Computed values

formula & symmetry & case & method & remark & result & measured \\
\hline
Li2BaHfO4 & I-42m, tetragonal & - & PBEsol+U & - & hole effective mass (harmonic mean over directions) 1.394 m_0; G_Hill 29.28 GPa; VRH Young's modulus 77.76 GPa; elastic constant C11 148.6 GPa; elastic constant C12 57.34 GPa & - \\
Hf3TiIn & Imm2, orthorhombic & under uniaxial strain of +1% in the [100] direction & MACE-MPA-0 (machine-learned potential) & without LO-TO splitting & ω_max(Γ) 164 1/cm & - \\
O1-nickel dioxide & - & under uniaxial strain of +1.6% in the [1-100] direction, other dimensions fixed & DFT (LDA) & doubtful: it relaxed to a cell whose proportions differ from the given one's by over 8%; without LO-TO splitting & ω_max(Γ) 654 1/cm & - \\
N2SeS2O2 & C2/c, monoclinic & - & optB86b-vdW & - & computed E_gap 1.49 eV & - \\
Ti (titanium) & Ibam, orthorhombic & - & hybrid DFT (HSE06) & - & computed E_gap 0.00 eV & Ti (P63/mmc): band gap = 0 eV (a metal, no gap) \\
CdPb5Se6 & C2/m, monoclinic & - & DFT (r2SCAN) & - & formation enthalpy -0.67 eV/atom & - \\
Mg2Sc2N2SO & I4/mmm, tetragonal & - & DFT (PBEsol) & - & formation enthalpy -1.84 eV/atom & - \\
Rb4PdPtH4 & Cmmm, orthorhombic & - & DFT (r2SCAN) & - & hole effective mass (harmonic mean over directions) 0.697 m_0 & - \\
In2SbTe & P4/mmm, tetragonal & - & PET-OMAD-S (machine-learned potential) & - & K0 49 GPa & - \\
Mn4S3Te & Cm, monoclinic & - & vdW-DF-cx & not the ground state & computed E_gap 0.00 eV & - \\
Ga2MoWO8F2 & P-4m2, tetragonal & under uniaxial strain of -0.8% in the [100] direction & PET-OMat-S+D3(BJ) (machine-learned potential) & without LO-TO splitting & ω_max(Γ) 968 1/cm & - \\
Zr3Se2Te4 & P-3m1, trigonal & - & rVV10 & without LO-TO splitting & ω_max(Γ) 226 1/cm & - \\
TaAl & P213 & - & LAK & - & volume per atom 17.6 Å³/atom & - \\
SiGe7 & R3, rhombohedral & - & hybrid DFT (HSE06) & - & volume per atom 20.7 Å³/atom & - \\
Pb2Sn2TeSSe2 & Pm, monoclinic & - & mBEEF & doubtful: it includes the strain energy of another functional's geometry & formation enthalpy -0.39 eV/atom & - \\
In2SiGeO7 & Imma, orthorhombic & - & DFT (PBEsol) & - & θD from the mean sound velocity 577.8 K & - \\
Pb4O2F2IBr & Cmm2, orthorhombic & - & hybrid DFT (HSE06) & - & volume per atom 23.5 Å³/atom & - \\
CuNiIn3 & P3m1, trigonal & - & PBEsol+DMFT & - & largest lasting magnetic moment of any d shell in the paramagnetic regime 0.000 μB; highest instantaneous on-site magnetic moment of the d electrons 0.933 μB; mass enhancement factor 1.081 & - \\
orthorhombic bismuth metasilicate & Cmc21, orthorhombic & biaxial ε∥ = -1%, (100) plane & DFT (PBEsol) & - & static dielectric constant 31.2 & unstrained Bi2SiO5 (orthorhombic, Cmc21): static permittivity = 30 \\
ZrMoW2N2 & Amm2, orthorhombic & - & optPBE-vdW & - & volume per atom 13.5 Å³/atom & - \\
In3GaAs2Sb2 & C2/m, monoclinic & - & DFT (PBEsol) & - & K0 64 GPa & - \\
Pt4TiGa3Ge4 & P-43m, cubic & - & r2SCAN+SOC & - & formation enthalpy -0.57 eV/atom & - \\
VSnS2Se2 & P-3m1, trigonal & biaxial ε∥ = -2%, (0001) plane & rVV10 & - & total magnetic moment per atom 0.17 μ_B/atom & - \\
SrLi2O2 & I41/amd, tetragonal & - & r2SCAN+D4 & without LO-TO splitting & ω_max(Γ) 769 1/cm & - \\
Ag4In3GaO8 & P-3m1 & - & DFT (PBEsol) & - & formation enthalpy -1.10 eV/atom & - \\
PtCu2Sn2 & P-6m2 & - & DFT (r2SCAN) & - & ρλ product along [001] 16.75 10⁻¹⁶ Ω m² & - \\
TiRu2P2 & I4/mmm, tetragonal & - & DFT (PBEsol) & - & frequency of the lowest Γ-point optical mode (negative values denote imaginary frequencies) 66.00 1/cm & - \\
VTiGe4 & C2/m & - & BEEF-vdW & - & volume per atom 15.7 Å³/atom & - \\
ScAl5N6 & P3m1, trigonal & - & DFT (PBEsol) & doubtful & hole effective mass (harmonic mean over directions) 1.403 m_0 & - \\
Ta2RuV2N5 & P3m1 & - & DFT (PBEsol) & without LO-TO splitting & ω_max(Γ) 651 1/cm & - \\
CaY2Ru & P4/mmm, tetragonal & - & DFT (LDA) & - & density of states within about 0.2 eV of the Fermi energy 0.770 states/eV per atom & - \\
LiGeP & P3m1, trigonal & - & DFT (r2SCAN) & - & electron band mass 0.39 m_0 & - \\